First-principles data

PBEsol ΔSCF on r2SCAN+rVV10 geometries gives a C atom (bonded to 3 H and N; one of 6 alike) of intact adsorbed ZrCp(NMe2)3 on bare amorphous InGaZnO4 (coverage 0.86 per nm²) (remark: its lab check passed, but had no case like this; one small patch, and a learned potential made the glass; at best metastable, as a reacted form is lower) an E<sub>B</sub>(C 1s) (adsorbate-free surface E<sub>vac</sub> = 0, calibrated to one experimental line) of 290.93 eV.
RPBE ΔSCF on r2SCAN+rVV10 geometries gives a C atom (bonded to 3 H and C; one of 6 alike) of gaseous tris(diethylamido)aluminium (Al(NEt2)3) (isolated molecule) (remark: its lab check passed, but lacked some of these elements) an E<sub>B</sub>(C 1s) (E<sub>vac</sub> = 0, calibrated to one experimental line) of 290.04 eV and a carbon 1s core-electron binding energy shift (ΔCEBE) from C bonded to 4 H in gaseous CH<sub>4</sub> of -0.80 eV.
PBEsol ΔSCF on r2SCAN+rVV10 geometries gives a C atom (in C4H12N2Zr; bonded to 3 H and N; one of 4 alike) of the adsorbed product of the step O-H* + O-Zr(NMe2)3* → (O)2Zr(NMe2)2* + HNMe2 (earlier: Zr(NMe2)4 binds at O-H and loses NMe2 as HNMe2) on amorphous SiO<sub>2</sub> with 4.1 OH groups/nm² (coverage 0.69 × 10¹⁴ cm⁻²) (remark: its lab check passed, but had no case like this; one small patch, and a learned potential made the glass; the surface is metastable, as it has a lower form; the product may have lower forms) an E<sub>B</sub>(C 1s) (adsorbate-free surface E<sub>vac</sub> = 0, calibrated to one experimental line) of 291.13 eV.
PBEsol ΔSCF on r2SCAN+rVV10 geometries predicts that a C atom (bonded to H, N and C; one of 2 alike) of intact adsorbed pyridine on bare α-Al2O3(0001) (coverage 0.73 per nm²) (remark: less sure, as electrons probably drifted into a level that the hole pulls down) has an E<sub>B</sub>(C 1s) (adsorbate-free surface E<sub>vac</sub> = 0, calibrated to one experimental line) of 291.86 eV.
HSE06 ΔSCF on r2SCAN+rVV10 geometries gives a C atom (in C3H8Si; bonded to 2 H and Si, and to Si of the surface) of reacted SiMe3Cl (split into C3H8Si (on N and Si), H (on N) and Cl (on Si)) on bare β-Si3N4(0001) (coverage 0.67 per nm²) (remark: its lab check passed, but had no case like this; the surface is metastable, as it has a lower form; other products may be lower) an E<sub>B</sub>(C 1s) (adsorbate-free surface E<sub>vac</sub> = 0, calibrated to one experimental line) of 288.85 eV.
HSE06 ΔSCF on r2SCAN+rVV10 geometries predicts that a C atom (in C12H15HfO; bonded to 3 C and Hf; one of 2 alike) of the adsorbed product of the step O-Hf(MeCp)2(OMe)* + H2O → O-Hf(MeCp)2(OH)* + MeOH (earlier: Hf(MeCp)2Me(OMe) binds at O-H and loses Me as CH4) on hydroxylated monoclinic HfO2(-111), with 2.3 terminal OH and 2.3 bridging OH per nm² (coverage 0.76 per nm²) (remark: its lab check passed, but had no case like this; the product may have lower forms) has an E<sub>B</sub>(C 1s) (adsorbate-free surface E<sub>vac</sub> = 0, calibrated to one experimental line) of 289.99 eV.
PBEsol ΔSCF on r2SCAN+rVV10 geometries gives a C atom (bonded to 3 H and C) of intact adsorbed MeCHO on bare TiN(100) (coverage 0.86 per nm²) (remark: its lab check passed, but had no case like this; the hole is probably overscreened in this small cell) a binding energy of the C 1s photoemission line (zero at the Fermi level, calibrated using one measured line) of 284.88 eV.
PBEsol ΔSCF on r2SCAN+rVV10 geometries predicts that a C atom (in C2H5; bonded to 3 H and C) of reacted GaEt3 (split into C4H10Ga (on Co and Si) and C2H5 (on Si)) on bare CoSi2(111), ending in a Si-Co-Si trilayer (coverage 0.91 per nm²) (remark: its lab check passed, but had no case like this; other products may be lower) has a binding energy of the C 1s photoemission line (zero at the Fermi level, calibrated using one measured line) of 283.95 eV.
RPBE ΔSCF on r2SCAN+rVV10 geometries predicts that a C atom (bonded to H, 2 C and Hf; one of 10 alike) of intact adsorbed HfCp2Cl2 on bare Mo(110) surface (coverage 0.89 × 10¹⁴ cm⁻²) (remark: its lab check passed, but had no case like this; at best metastable, as a reacted form is lower; a charge-transfer final state, so the main line may lie higher) has a binding energy of the C 1s photoemission line (zero at the Fermi level, calibrated using one measured line) of 285.09 eV.
HSE06 ΔSCF on r2SCAN+rVV10 geometries predicts that a C atom (bonded to 3 H and C; one of 6 alike) of gaseous tris(acetylacetonato)rhodium (Rh(acac)3) (in the isolated-molecule limit) (remark: its lab check passed, but lacked some of these elements) has an E<sub>B</sub>(C 1s) (E<sub>vac</sub> = 0, calibrated to one experimental line) of 290.42 eV and a carbon 1s core-electron binding energy shift (ΔCEBE) from C bonded to 4 H in gaseous CH<sub>4</sub> of -0.42 eV.
RPBE ΔSCF on r2SCAN+rVV10 geometries gives a C atom (bonded to 3 H and C; one of 2 alike) of intact adsorbed AlMe2(OiPr) on bare Ir(111) (coverage 0.98 per nm²) (remark: its lab check passed, but had no case like this; partly dissociated, with a bond stretched by over 18%) a binding energy of the C 1s photoemission line (zero at the Fermi level, calibrated using one measured line) of 284.39 eV.
HSE06 ΔSCF on r2SCAN+rVV10 geometries gives a C atom (in C2H6In; bonded to 3 H and In; one of 2 alike) of the adsorbed product of the step Si-H* + InMe3 → Si-InMe2* + CH4 on hydrogen-passivated Si(100)-2×1 surface with a single H on every dimer atom (coverage 0.85 × 10¹⁴ cm⁻²) (remark: its lab check passed, but had no case like this; the product may have lower forms) an E<sub>B</sub>(C 1s) (adsorbate-free surface E<sub>vac</sub> = 0, calibrated to one experimental line) of 288.45 eV.
r2SCAN ΔSCF on r2SCAN+rVV10 geometries gives a C atom (in C9H24NO3Si, which has no bond to the surface; bonded to 2 H and 2 C) of reacted (3-aminopropyl)triethoxysilane (turned into C9H24NO3Si (with H from the slab, with no bond to the surface)) on Ru(0001), with a full layer of H in fcc hollows (coverage 0.63 per nm²) (remark: its lab check passed, but had no case like this; other products may be lower; the hole is probably overscreened in this small cell) a binding energy of the C 1s photoemission line (zero at the Fermi level, calibrated using one measured line) of 286.12 eV.
PBEsol ΔSCF on r2SCAN+rVV10 geometries gives a C atom (in C2H6Ga; bonded to 3 H and Ga; one of 2 alike) of reacted GaMe3 (split into C2H6Ga (on Ge) and CH3 (on Ge)) on bare (100)-oriented germanium surface with asymmetric dimers in a primitive (2×2) pattern (coverage 0.78 × 10¹⁴ cm⁻²) (remark: its lab check passed, but had no case like this; other products may be lower) an E<sub>B</sub>(C 1s) (adsorbate-free surface E<sub>vac</sub> = 0, calibrated to one experimental line) of 288.67 eV.
PBEsol ΔSCF on r2SCAN+rVV10 geometries predicts that a C atom (in C8H12Pt; bonded to 2 H and Pt, and to Ru of the surface) of reacted Pt(MeCp)Me3 (split into C8H12Pt (on Al and Ru), CH3 (on Al and Ru) and H (on Ru)) on clean RuAl(110) (coverage 1.00 × 10¹⁴ cm⁻²) (remark: its lab check passed, but had no case like this; other products may be lower) has a binding energy of the C 1s photoemission line (zero at the Fermi level, calibrated using one measured line) of 283.55 eV.
HSE06 ΔSCF on r2SCAN+rVV10 geometries gives a C atom (in CH3; bonded to 3 H, and to Si of the surface) of reacted AlMe3 (split into C2H6Al (on Ge and Si) and CH3 (on Si)) on (100)-oriented Si<sub>0.5</sub>Ge<sub>0.5</sub> with a bare surface (tilted dimers, p(2×2) superstructure) (coverage 0.82 × 10¹⁴ cm⁻²) (remark: its lab check passed, but had no case like this; one random arrangement of the alloy; other products may be lower) an E<sub>B</sub>(C 1s) (adsorbate-free surface E<sub>vac</sub> = 0, calibrated to one experimental line) of 288.81 eV.
RPBE ΔSCF on r2SCAN+rVV10 geometries predicts that a C atom (bonded to H and 2 C, and to Si of the surface; one of 3 alike) of intact adsorbed aniline on pristine (010) facet of Pnma NiSi (smallest lattice constant b) (coverage 0.89 × 10¹⁴ cm⁻²) (remark: its lab check passed, but had no case like this; the thin slab distorts; the surface is metastable, as it has a lower form) has a binding energy of the C 1s photoemission line (zero at the Fermi level, calibrated using one measured line) of 284.78 eV.
HSE06 ΔSCF on r2SCAN+rVV10 geometries gives a C atom (bonded to O, and to Al of the surface) of intact adsorbed CO on bare AlN(10-10) (coverage 1.08 per nm²) (remark: its lab check passed, but had no case like this; less sure, as electrons probably drifted into a level that the hole pulls down) an E<sub>B</sub>(C 1s) (adsorbate-free surface E<sub>vac</sub> = 0, calibrated to one experimental line) of 293.37 eV.